Calculated properties

| Crystal | Space group | Case | Functional | Remark | Result |
|---|---|---|---|---|---|
| monoclinic (P21/c) Hf0.5Zr0.5O2 with Ga on 6.25% of the cation sites and compensating vacancies on 1.56% of the O sites | - | clamped to the polar phase's (001) plane at +1% biaxial strain, in its own lowest orientation, one quasi-random Hf15Zr15Ga2O63 cell | HSE06 on r2SCAN+rVV10 geometries | not checked against measurements | offset of the highest occupied level from that of the polar Pca2_1 film, aligned at the anions 0.11 eV; ΔEC relative to the polar Pca21 film (aligned at the anions) 0.38 eV |
| the reaction SiI2N(C(CH3)(NCH3))(CH3)* → Me-amd* + SiI2* on Ru/Si-terminated CsCl-type RuSi(110) | - | Me-amd: N,N'-dimethylacetamidinate | optB88-vdW//rev-vdW-DF2 | the same calculation in rev-vdW-DF2 missed its lab check; further bonds break past the saddle | Ea from the adsorbed reactant 0.49 eV |
| Rh deposition on the (211) face of Rh via thermal ALD half-cycles of Rh(acac)3 and Si2H6 | - | doses: 10 Pa for 2 s then 100 Pa for 10 s, with 5 s purges, acac: acetylacetonate | a mean-field microkinetic model on r2SCAN+rVV10//rev-vdW-DF2 (worse than guessing on published processes) | this model missed its lab check; every site acts as a step edge in the model; the model has no sink for the precursor's carbon, so any that stays limits growth; saturation is unsure, as dense layers rebuild the surface; the slab's lower magnetic state isn't used; no growth of Rh, with solid RhSi favoured; that may be false, as this functional puts deposition too far uphill; not yet steady | net number of Rh atoms deposited per unit area per cycle at 100 °C 0.00 atoms/nm² |
| gas-phase dissociation ZnEt(vinyl) → ZnEt + C2H3 | - | - | B2GP-PLYP-D3(BJ)//ωB97X-D3(BJ) | not checked against measurements | bond dissociation energy D_0 3.37 eV |
| α-cristobalite SiO2(101) with 4.9 single silanols per nm² | - | Zr atom (in C4H13N2OZr; bonded to 2 N and O, and to 2 O of the surface) of the adsorbed product of the step O-Zr(NMe2)3* + H2O → O-Zr(NMe2)2(OH)* + HNMe2 (earlier: Zr(NMe2)4 binds at O-H and loses NMe2 as HNMe2), coverage 0.61 per nm² | HSE06 ΔSCF on r2SCAN+rVV10 geometries | not checked against measurements; the product may have lower forms; less sure for a transition metal in a compound | core-level Zr 3d5/2 binding-energy shift (relative to Zr bonded to 4 N in gaseous Zr(NMe2)4) 1.84 eV |
| SiBr(CH3)2(ads) on Mo(110) | - | - | RPBE//rev-vdW-DF2 | the same calculation in rev-vdW-DF2 missed its lab check; some starts fell apart, so it may be short-lived | formation energy ΔEf with respect to gaseous CH4, SiH4, HBr and H2 1.23 eV |
| amorphous mixed oxide of indium, gallium and zinc in the atomic proportions 3:1:1 | - | In atom (bonded to 6 O; 3.82 Å from the defect) at an O vacancy holding one H (charge +1; as H on metal; the missing O was bonded to 3 In; nearest metals In at 2.1 Å, In at 2.1 Å, In at 2.1 Å, Ga at 3.5 Å and In at 3.8 Å) | HSE06 on r2SCAN geometries | such values missed their lab check, which had only other elements; a learned potential made the glass; the sign means little, as η is near 1 | nuclear quadrupole interaction constant C_Q(¹¹⁵In) -170 MHz |
| h-BN-like GaN with 4.17% Sb substitution on the cation sublattice, layers constrained to be planar | - | σ = 0, single SQS configuration, Ga46Sb2N48 | HSE06 on r2SCAN+rVV10 geometries | not checked against measurements | highest occupied level relative to that of the wurtzite phase, aligned at the anions 0.29 eV; conduction band minimum relative to that of the wurtzite phase, anion-aligned -0.12 eV |
| HNMe2 adsorbed on Ge(100)-(2×1), with one H on each dimer atom | - | intact molecule, surface coverage 0.78 nm^-2 | rev-vdW-DF2//r2SCAN+rVV10 | not checked against measurements | adsorption energy (negative if bound) -0.28 eV |
| the reaction Ru(CH3)Cp(CO)2(g) + CH3OH(g) → Ru(s) + CpH(g) + HCHO(g) + 2 CO(g) + CH4(g) | - | - | optB88-vdW//rev-vdW-DF2 | this method missed its lab check, putting depositions too far uphill | ΔE_elec of reaction 2.05 eV; free energy of reaction, ΔGr, at 200 °C and a partial pressure of 1 bar for each gas -0.24 eV; free energy of reaction, ΔGr, at 300 °C and a partial pressure of 1 bar for each gas -0.66 eV; free energy of reaction, ΔGr, at 400 °C and a partial pressure of 1 bar for each gas -1.07 eV |
| the reaction Al(C2H5)3* → Al(C2H5)2* + C2H5* on Al-terminated RuAl(100) precovered with 1.9 tmm per nm² | - | 1.07 nm² cell, tmm: trimethylenemethane | RPBE//rev-vdW-DF2 | the barrier may be too high, as the path starts above the reactants' lowest state | ETS relative to the gas-phase reactant 1.35 eV; ΔΔE_TS (covered − clean, each vs. gas phase) 0.95 eV |
| zirconium oxide ZrO2 | Pca21 | N substituting for O (N(O)), Wyckoff 4a site, coordinated by 3 Zr and 1 O, mean neighbour distance 2.23 Å | G0W0@r2SCAN + r2SCAN relaxation energies | the host's gap may be too narrow; not converged with the cell's size; not checked against measurements | (4+/3+) charge transition level above the VBM 0.79 eV; (3+/2+) charge transition level above the VBM 1.74 eV; (2+/0) charge transition level above the VBM 1.85 eV; (0/1−) charge transition level above the VBM 2.18 eV |